Q: What does harmonic transition-state theory on r2SCAN+rVV10//rev-vdW-DF2 give for the reaction SiH4* + F* → SiH3* + HF* on Si-terminated IrSi(011) (axes b < a < c) precovered with 5.1 F per nm² (1.57 nm² surface supercell) (remark: the same calculation in rev-vdW-DF2 missed its lab check on clean surfaces' barriers; an adsorbed state may be short-lived; it may split as it lands; the surface itself rearranges; the layer rearranges into a higher form than its reference, and a lower one may exist; the barrier may be too high, as the path starts above the reactants' lowest state; DFT didn't follow the whole path)?
A: The 200 °C forward rate constant per site at unit coverages, log10(k/s⁻¹) is 4.3, the 300 °C forward rate constant per site at unit coverages, log10(k/s⁻¹) is 5.6 and the 400 °C forward rate constant per site at unit coverages, log10(k/s⁻¹) is 6.6.

Q: What does harmonic transition-state theory on RPBE//rev-vdW-DF2 give for the reaction CpH* → (Cp)* + H* on Rh(100)?
A: The log10 of the rate constant of the forward reaction in s⁻¹ at 200 °C is 11.4, the log10 of the rate constant of the forward reaction in s⁻¹ at 300 °C is 11.7, the log10 of the rate constant of the forward reaction in s⁻¹ at 400 °C is 11.9, the log10 kb (s⁻¹ per site, unit coverages) at 300 °C is 4.6 and the log10 of the fraction of gas-phase collisions with the surface that lead to reaction at 300 °C is 0.0.

Q: What does harmonic transition-state theory on optB88-vdW//rev-vdW-DF2 give for HCOOH(ads) → HCO(ads) + OH(ads) on O-covered Mo(110), initial O coverage 10.7 atoms nm⁻² (1.12 nm² surface supercell) (remark: the same calculation in rev-vdW-DF2 missed its lab check on clean surfaces' barriers; the layer rearranges into a lower form than its reference; the layer has a lower arrangement that the search missed; the barrier may be far too high, as the path may not begin at the reactant's lowest pose; counts from the reactant's rearranged layer; the top may be too high, as its layer is in a higher form than the reactant's)?
A: The log10 of the rate constant of the forward reaction in s⁻¹ at 200 °C is 7.3, the log10 of the rate constant of the forward reaction in s⁻¹ at 300 °C is 8.2 and the log10 of the rate constant of the forward reaction in s⁻¹ at 400 °C is 8.9.

Task: estimate the harmonic transition-state theory on optB88-vdW//rev-vdW-DF2 result for the reaction AlH3I* → AlH3* + I* on Al/Cu-terminated η2-CuAl(001) (axes b < c < a) (remark: the same calculation in rev-vdW-DF2 missed its lab check on barriers).
Answer: log10 of the rate constant of the forward reaction in s⁻¹ at 200 °C 7.7, log10 of the rate constant of the forward reaction in s⁻¹ at 300 °C 8.5, log10 of the rate constant of the forward reaction in s⁻¹ at 400 °C 9.1 and log10 kb (s⁻¹ per site, unit coverages) at 300 °C 7.4

Q: What does harmonic transition-state theory on r2SCAN+rVV10//rev-vdW-DF2 give for the bond scission HCOOH(a) → HCOO(a) + H(a) on Ru(10-15) with an ethylbenzene adlayer of 1.8 molecules/nm² (1.69 nm² cell, PhEt: ethylbenzene) (remark: the same calculation in rev-vdW-DF2 missed its lab check on clean surfaces' barriers; an adsorbed state may be short-lived)?
A: The log10 of the rate constant of the forward reaction in s⁻¹ at 200 °C is 8.6, the log10 of the rate constant of the forward reaction in s⁻¹ at 300 °C is 9.4 and the log10 of the rate constant of the forward reaction in s⁻¹ at 400 °C is 9.9.

Q: What does harmonic transition-state theory on r2SCAN+rVV10//rev-vdW-DF2 give for HCHO* → HCO* + H* on Cp-precovered Ir(111) (1.9 Cp/nm²) (1.61 nm² surface supercell) (remark: the same calculation in rev-vdW-DF2 missed its lab check on clean surfaces' barriers; the layer has a lower arrangement that the search missed; the saddle is mainly another motion than the bond's breaking)?
A: The log10 of the rate constant of the forward reaction in s⁻¹ at 200 °C is 11.7, the log10 of the rate constant of the forward reaction in s⁻¹ at 300 °C is 11.9, the log10 of the rate constant of the forward reaction in s⁻¹ at 400 °C is 12.1 and the log10 kb (s⁻¹ per site, unit coverages) at 300 °C is 4.7.

Q: What does harmonic transition-state theory on optB88-vdW//rev-vdW-DF2 give for the reaction Ni(CO)4* → Ni(CO)3* + CO* on Al/Ni-terminated NiAl(110) precovered with 4.3 CO per nm² (0.94 nm² surface supercell) (remark: the same calculation in rev-vdW-DF2 missed its lab check on clean surfaces' barriers; an adsorbed state may be short-lived; it may split as it lands; may be too fast, as any rise to the separated fragments isn't counted)?
A: The log10 of the rate constant of the forward reaction in s⁻¹ at 200 °C is 12.3, the log10 of the rate constant of the forward reaction in s⁻¹ at 300 °C is 12.3 and the log10 of the rate constant of the forward reaction in s⁻¹ at 400 °C is 12.3.

Q: What does harmonic transition-state theory on optB88-vdW//rev-vdW-DF2 give for the reaction CH3NC(CH3)NCH2* → CH3NC(CH3)NCH* + H* on Co/Si-terminated CoSi2(110) (remark: the same calculation in rev-vdW-DF2 missed its lab check on barriers)?
A: The log10 of the rate constant of the forward reaction in s⁻¹ at 200 °C is 4.2, the log10 of the rate constant of the forward reaction in s⁻¹ at 300 °C is 5.7, the log10 of the rate constant of the forward reaction in s⁻¹ at 400 °C is 6.9, the log10 kb (s⁻¹ per site, unit coverages) at 300 °C is 9.6 and the log10 of the fraction of gas-phase collisions with the surface that lead to reaction at 300 °C is 0.0.